First-principles data

r²SCAN run on (210) orthorhombic Ca2In surface (Pnma) (remark: on (210), O next to Ca, H to Ca and In) finished: r²SCAN barrier height ΔE‡ for dissociating adsorbed H2O = 0.03 eV, adsorption energy ΔE_ads of H2O dissociated into neighboring fragments, calculated with r2SCAN = -2.92 eV, r2SCAN transition-state energy for H2O dissociation = -1.062 eV
r²SCAN run on (111) orthorhombic La3Ru8B6 surface (Fmmm) (remark: on (111), next to La and Ru) finished: r²SCAN barrier height ΔE‡ for dissociating adsorbed H2O = 0.05 eV, r2SCAN transition-state energy for H2O dissociation = -0.85 eV, adsorption energy ΔE_ads of H2O dissociated into neighboring fragments, calculated with r2SCAN = -2.30 eV
r²SCAN run on (101) orthorhombic Ni3Pt surface (Pmmm) (remark: on (101), O next to Ni, H to Ni and Pt) finished: r²SCAN barrier height ΔE‡ for dissociating adsorbed H2O = 0.77 eV, ΔE‡_diss from H2O(g) (r²SCAN) = 0.29 eV, adsorption energy ΔE_ads of H2O dissociated into neighboring fragments, calculated with r2SCAN = -0.99 eV, r2SCAN transition-state energy for H2O dissociation = 0.286 eV
r²SCAN run on (201) orthorhombic TaNb3C4 surface (Cmmm) (remark: on (201), O next to Ta, H to C and Ta) finished: r²SCAN barrier height ΔE‡ for dissociating adsorbed H2O = 0.58 eV, r2SCAN transition-state energy for H2O dissociation = -0.028 eV
r²SCAN run on (210) orthorhombic ZrGe surface (Pnma) (remark: on (210), O next to Zr, H to Ge and Zr) finished: r²SCAN barrier height ΔE‡ for dissociating adsorbed H2O = 0.71 eV, r2SCAN transition-state energy for H2O dissociation = -0.21 eV, adsorption energy ΔE_ads of H2O dissociated into neighboring fragments, calculated with r2SCAN = -0.70 eV
r²SCAN run on (011) orthorhombic Pt3Si surface (Pnma) (remark: on (011), O next to Si, H to Pt) finished: r²SCAN barrier height ΔE‡ for dissociating adsorbed H2O = 0.43 eV, r2SCAN transition-state energy for H2O dissociation = -0.044 eV, adsorption energy ΔE_ads of H2O dissociated into neighboring fragments, calculated with r2SCAN = -1.04 eV
r²SCAN run on (011) orthorhombic TiAsTe surface (Immm) (remark: on (011), O next to Ti, H to As) finished: r²SCAN barrier height ΔE‡ for dissociating adsorbed H2O = 1.26 eV, ΔE‡_diss from H2O(g) (r²SCAN) = 0.81 eV, r2SCAN transition-state energy for H2O dissociation = 0.809 eV
r²SCAN run on (115) tetragonal VNi15Sn4 surface (P4/mmm) (remark: on (115), nearest to Ni and V) finished: r²SCAN barrier height ΔE‡ for dissociating adsorbed H2O = 0.45 eV, adsorption energy ΔE_ads of H2O dissociated into neighboring fragments, calculated with r2SCAN = -2.04 eV, r2SCAN transition-state energy for H2O dissociation = -0.327 eV
r²SCAN run on (301) tetragonal Pt8Sb surface (I4/mmm) (remark: on (301), next to Pt) finished: r²SCAN barrier height ΔE‡ for dissociating adsorbed H2O = 0.86 eV, ΔE‡_diss from H2O(g) (r²SCAN) = 0.47 eV, adsorption energy ΔE_ads of H2O dissociated into neighboring fragments, calculated with r2SCAN = 0.30 eV, r2SCAN transition-state energy for H2O dissociation = 0.469 eV
r²SCAN run on (10-14) rhombohedral HfTiCN surface (R3m) (remark: on the second side of (10−14), O next to Hf, H to C and Hf) finished: r²SCAN barrier height ΔE‡ for dissociating adsorbed H2O = 0.21 eV, r2SCAN transition-state energy for H2O dissociation = -0.589 eV
r²SCAN run on CeNi (Cmcm), (010) surface (remark: on (010), O next to Ce, H to Ce and Ni) finished: r²SCAN barrier height ΔE‡ for dissociating adsorbed H2O = 0.06 eV, adsorption energy ΔE_ads of H2O dissociated into neighboring fragments, calculated with r2SCAN = -2.59 eV, r2SCAN transition-state energy for H2O dissociation = -0.701 eV